compound & symmetry & case & method & remark & result \\
\hline
hP16-tungsten triboride & - & neutral missing tungsten atom (v$_\text{W}$) (site 2 of 2), 48-atom cell, B-rich & HSE06 & doubtful: it includes the strain energy of another functional's geometry & formation energy 4.33 eV \\
tetragonal silver indium diselenide & - & silver-site scandium (Sc$_\text{Ag}$), 1 in 10 & AM05 & doubtful: it includes the strain energy of another functional's geometry & energy of substitution -1.19 eV \\
Mg$_{3}$S$_{4}$Se$_{2}$Zn$_{3}$ & P3m1 & - & PBEsol & - & calculated widest band gap in the vicinity of the Fermi level 1.923 eV; calculated gap between the highest occupied and lowest unoccupied levels 1.923 eV \\
Co$_{2}$NiSe$_{4}$ & I4$_{1}$/amd & - & r²SCAN & - & electronic density of states near the Fermi level (within about 0.4 eV) 0.524 states/eV per atom \\
diiron silicide & P4/mmm & - & PBEsol & - & average volume per atom 10.4 A^3/atom \\
N$_{2}$P$_{3}$Sc$_{4}$Ta & Imm2 & - & PBEsol & doubtful: the cell and its end members may not have kept one structure & ΔH$_{mix}$ relative to Sc$_{4}$TaN$_{5}$ (Immm) and Sc$_{4}$TaP$_{5}$ (Immm) 254.1 meV atom⁻¹ \\
Pd5Se4 & P21/c & (010) surface, 9.2 Å film & vdW-DF2 & doubtful: it includes the strain energy of another functional's geometry & specific surface energy 0.78 J/m² \\
CoCr$_{3}$Te$_{8}$ & C2/m & - & HSE12s & - & calculated E$_{gap}$ 0.00 eV \\
MgSc2Sn & P4/mmm & neutral Sn vacancy, 32-atom cell & PBEsol & - & electronic density of states near the Fermi level (within about 0.4 eV) 1.039 states/eV per atom \\
CaGe$_{2}$Ir$_{2}$ & I4/mmm & - & TM & - & electronic density of states near the Fermi level (within about 0.4 eV) 0.303 states/eV per atom \\
SrZn2F6 & P-31m & - & SevenNet-0 (machine-learned potential) & - & bulk modulus B 71 GPa \\
CoSiSr & P4/nmm & - & LDA & - & electronic density of states near the Fermi level (within about 0.4 eV) 0.651 states/eV per atom \\
MgPd$_{3}$Sc$_{2}$ & P$\bar{3}$m1 & - & MACE-MPA-0 (machine-learned potential) & - & min. optical phonon freq. at Γ (imag. as negative) 47.68 cm-1 \\
As$_{2}$Bi$_{4}$S$_{3}$ & P$\bar{3}$m1 & sulfur-site bromine (Br$_\text{S}$) (3-fold site), 1 in 12 & SOGGA & doubtful: it includes the strain energy of another functional's geometry & energy of substitution -0.30 eV \\
Al$_{3}$Fe$_{2}$ & I4/mmm & - & MEAM (force field) & - & C11 99.35 GPa; C12 127.1 GPa; C13 105.7 GPa; C33 135.2 GPa; C44 61.45 GPa \\
Ge$_{3}$SeSnTe$_{3}$ & Pm & - & HSE06 & - & calculated widest band gap in the vicinity of the Fermi level 0.662 eV; calculated gap between the highest occupied and lowest unoccupied levels 0.662 eV \\